Computed values

formula & space group & functional & elastic constant C44 [GPa] & Poisson's ratio (Hill average) \\
\hline
Ta6ZnAu & P4/mmm & PET-OMAD-S (machine-learned potential) & 76.89 & 0.361 \\